DD-r2SCANH predicts that SrHfF6 in Fm-3m (started as Fm-3m) has a calculated band gap of 13.6 eV.

HSE06 predicts that Ba₃Ca in Pmm2 has a calculated band gap of 0.0 eV.

rev-vdW-DF2 gives AgTaCl6 in R-3 a calculated band gap of 1.9 eV.

PBEsol predicts that HfMoPtTi in P4mm has a calculated band gap of 0.0 eV.

OFR2 gives CaGaIrZn in R3m a calculated band gap of 0.0 eV.

In the lab, CdK2S4Sn (monoclinic) at ambient pressure shows a band gap of 2.2 eV. r2SCAN+D3(BJ)-ATM predicts that CdK₂S₄Sn in I-42m (at 4.5 GPa) has a calculated band gap of 2.8 eV.

HSE06 gives MgO₆Sc₂Sn in R3 (at 8 GPa) a calculated band gap of 5.9 eV.

HSEsol gives Te₂Zr in R-3m (at 3 GPa) a calculated band gap of 0.0 eV.